Computed values

compound  symmetry  system  functional  50% quantile of the κ$_{L}$-weighted phonon frequency distribution [cm⁻¹]  90% quantile of the κ$_{L}$-weighted phonon frequency distribution [cm⁻¹]
tetragonal BaCa$_{2}$Ti$_{2}$H$_{14}$  I4/mmm  at 600 K  r2SCAN  65  185
ordered MoTe0.5Se0.5S  P3m1  600 K  r2SCAN+rVV10  88  153